At the r²SCAN+rVV10 level, polar orthorhombic (Pca21) Hf₀.₅Zr₀.₅O₂ with Al on 6.25% of the cation sites and Cl on 3.12% of the anion sites (stress-free, one quasi-random Hf15Zr15Al2O62Cl2 cell, uniform polarization reversal with oxygen crossing the cation planes, through Pbcm) shows a volume per cation site (at the transition state) of 33.09 Å³ and a theoretical band gap (at the transition state) of 4.3 eV.
According to r²SCAN+rVV10, layered hexagonal (held flat) AlN with Mg on 25% of the cation sites and Hf on 25% of the cation sites, with the dopants confined to every second basal plane (stress-free, Al24Mg12Hf12N48 cell) has a volume per cation site of 22.94 Å³ and a c/a ratio of 1.247.
According to HSE06, Mg on Hf's site next to interstitial Cu in monoclinic HfO2 (P21/c) (charge 0, spin 1/2, about C1 symmetry, nucleus: O with 1 Cu at 1.95 Å and 3 Hf at 2.14 to 2.22 Å, 1.95 Å from the atom with the most spin) has an isotropic ¹⁷O hyperfine coupling a of -40.2 MHz, an axial ¹⁷O hyperfine coupling b (A∥ = a + 2b) of -14.8 MHz, a quadrupole coupling eQVzz/h of ¹⁷O of -2.98 MHz, a field-gradient asymmetry η of 0.85, a net spin on the atom (in its Voronoi cell) of 0.080 electrons and a net s spin on the atom (in its PAW sphere) of 0.005 electrons.
According to r²SCAN+rVV10//rev-vdW-DF2, the reaction Ru(Me-amd)2(CO)2(g) → Ru(s) + 2 C2H4(g) + 4 HCN(g) + 2 CO(g) + 3 H2(g) (Me-amd: N,N'-dimethylacetamidinate) (remark: this method missed its lab check, putting depositions too far uphill) has a reaction free energy with each gas at 1 bar (400 °C) of -0.20 eV.
According to LAK on r²SCAN geometries, an O atom (bonded to 1 In and 2 Ga; 3.75 Å from the defect) at interstitial H (charge +1; as a hydroxyl; nearest metals Ga at 2.3 Å, Ga at 2.5 Å, Ga at 2.5 Å, Ga at 2.7 Å and Ga at 3.2 Å) in amorphous In-Ga oxide (In:Ga = 1:5) (remark: such values missed their lab check; a learned potential made the glass) has a quadrupole coupling C_Q of ¹⁷O of 5.25 MHz.
According to LDA on r²SCAN+rVV10 geometries, an orthorhombic (Pca2_1) Hf₀.₅Zr₀.₅O₂(001) ferroelectric capacitor with Mo(110) electrodes at zero bias (8 cation planes thick, ordered alloy, bcc Mo strained to fit the film, single domain, polarization counted from cubic fluorite, with Si in place of all the outermost cations at its top interface, polarized away from the top interface) (remark: not checked against measurements) has a shift of the top interface's electron barrier from the stoichiometric interface's of 0.12 eV.
According to r²SCAN, a free-standing 0.99 nm diameter [110] nanowire of OsAl (Pm-3m) (24 atoms per repeat, as Al12Os12, 300 K, current along the wire) (remark: not checked against measurements; partly reconstructed from the ideal cut; very sensitive to the Fermi level) has a ballistic conductance (Fermi level shifted by -0.2 eV) of 2.07 G₀, a ballistic conductance (Fermi level shifted by -0.1 eV) of 1.05 G₀, a ballistic conductance (Fermi level shifted by +0.1 eV) of 2.04 G₀ and a ballistic conductance (Fermi level shifted by +0.2 eV) of 3.78 G₀.
According to r²SCAN, the Al_Si-Feᵢ complex in silicon-I (charge +1, Cs symmetry) has a mean distance from Al to 2 Si neighbours (for the defect's Al, 64-site cell, one k-point) of 2.407 Å and a net spin moment of 4 μB.
According to ωB97M-V//ωB97X-D3(BJ), Ir(Me-amd)(CO)₂(g) + OH(g) → Ir(CH₃NC(CH₂)NCH₃)(CO)₂(g) + H₂O(g) (Me-amd: N,N'-dimethylacetamidinate) (remark: this method missed its lab check on activation energies) has an activation enthalpy at 298 K (from separated reactants, doublet path) of -29.5 kJ/mol.
According to r²SCAN+rVV10, Sb_n (n = 3) on O-precovered W(110) (½ ML O in threefold hollows, 2×1 periodicity) (lowest flat-lying form) has a shortest Sb-Sb distance within the cluster of 2.89 Å, a shortest distance to a surface W atom of 2.72 Å, a net Bader charge on the cluster of -0.12 e, a net Hirshfeld spin moment on the cluster of 0.0 μB and an adhesion energy against the free cluster frozen in this shape (positive if bound) of 7.56 eV.
At the r²SCAN level, an In atom (bonded to 5 O; 3.16 Å from the defect) at interstitial H (charge -1; as H on metal; nearest metals Zn at 1.7 Å, In at 1.9 Å, Zn at 2.6 Å, In at 3.2 Å and In at 3.3 Å) in amorphous In-Ga-Zn-O (In:Ga:Zn = 5:1:3) (remark: such values missed their lab check, which had only other elements; a learned potential made the glass; usually not the lowest form at this charge; includes a lasting rearrangement of the glass) shows a quadrupole coupling C_Q of ¹¹⁵In of -243 MHz and a field-gradient asymmetry η of 0.82.
According to PBEsol on HSE06 geometries, the C_Al-Hf_Al complex in alpha-alumina (R3̄c, #167) (charge +1, spin 1/2, about C3 symmetry, nucleus: Al with 6 O at 1.84 to 1.96 Å, 2.95 Å from the atom with the most spin, mean of 3 alike) (remark: this charge is never the stable one; the isotropic part lacks core polarization) has an isotropic ²⁷Al hyperfine coupling a of 6.93 MHz and an axial ²⁷Al hyperfine coupling b (A∥ = a + 2b) of 0.95 MHz.